W2MoS3Se3 (Cm), ε_biax = -0.8% in the (001) plane | PBE+D3(BJ) | calculated minimum vertical band gap: 1.525 eV
Hf2CoNi3Si4 (C222) | DFT-PBEsol | maximum distance from Co to its first-shell neighbors: 2.230 Å